{"formula": "InGaNSb", "sg": "R3m", "xc": "PET-OMat-S (machine-learned potential)", "lowest optical phonon at the zone centre (negative if imaginary) [cm⁻¹]": 56.73}
{"formula": "Ru4GeSi3", "sg": "R3", "case": "+1.2% biaxial strain in the (11-20) plane", "xc": "PBEsol", "lowest optical phonon at the zone centre (negative if imaginary) [cm⁻¹]": 145.9}
{"formula": "wurtzite GaN", "case": "under biaxial strain of +3.6% in the (0001) plane", "xc": "SevenNet-0 (machine-learned potential)", "lowest optical phonon at the zone centre (negative if imaginary) [cm⁻¹]": 138.4}
{"formula": "wurtzite GaAs", "sg": "P6₃mc", "xc": "r2SCAN", "lowest optical phonon at the zone centre (negative if imaginary) [cm⁻¹]": 60.84}